Simulation summary

With DFT-HSE06, we obtain for orthorhombic LiCrTcO4 (Cmc21) a mass density of 5.28 g/cm3.
With r²SCAN+U, we obtain for LaCr3O6 (R-3) a mass density of 5.86 g/cm3.
Calculations on hexagonal NaBH4 (P63mc) with DFT-PBE yield a mass density of 1.10 g/cm3, a formation energy with respect to competing phases of 32 meV per atom and a cohesive energy of 3.03 eV atom⁻¹. Experimentally, NaBH4 (Fm-3m) has a density of 1.1 g/cm³.
With DFT-PBE, we obtain for rhombohedral LuIr2 (R-3m) a mass density of 17.56 g/cm3, a formation energy with respect to competing phases of 12 meV per atom, a cohesive energy of 7.08 eV atom⁻¹ and an electronic DOS g(EF) of 0.47 per eV per atom.
With DFT-r2SCAN, we obtain for tetragonal Mn2OIBr (I4mm) a mass density of 4.60 g/cm3 and a cohesive energy of 3.68 eV atom⁻¹.
With DFT-PBE, we obtain for NaTiH5 (P4/n) a mass density of 2.23 g/cm3, a formation energy with respect to competing phases of 42 meV per atom and a cohesive energy of 2.76 eV atom⁻¹.
With DFT-PBE, we obtain for trigonal PbWO4 (P3121) a mass density of 5.62 g/cm3, a formation energy with respect to competing phases of 23 meV per atom and a cohesive energy of 5.88 eV atom⁻¹. As measured, PbWO4 (I41/a) has a density of 8.2 g/cm³ (single crystal).
With DFT-r2SCAN, we obtain for cubic Ca3Tl (Fm-3m) a mass density of 4.13 g/cm3, a formation energy with respect to competing phases of 150 meV per atom, a cohesive energy of 2.29 eV atom⁻¹ and an electronic DOS g(EF) of 0.79 per eV per atom.
With DFT-r2SCAN, we obtain for trigonal Li3ScBi2 (P-3m1) a mass density of 6.34 g/cm3, a formation energy with respect to competing phases of 9 meV per atom, a cohesive energy of 2.91 eV atom⁻¹ and an electronic DOS g(EF) of 0.083 per eV per atom.
Calculations on monoclinic Ra2LaTaO6 (C2/m) with DFT-r2SCAN yield a mass density of 8.60 g/cm3, a formation energy with respect to competing phases of -46 meV per atom and a cohesive energy of 6.51 eV atom⁻¹.
With r²SCAN+U, we obtain for orthorhombic LiCoMnO4 (Imma) a mass density of 4.73 g/cm3 and a formation energy with respect to competing phases of -33 meV per atom.
With DFT-r2SCAN, we obtain for monoclinic Sr2Sb2O2S3 (P2/c) a mass density of 4.51 g/cm3, a formation energy with respect to competing phases of 2 meV per atom and a cohesive energy of 4.29 eV atom⁻¹.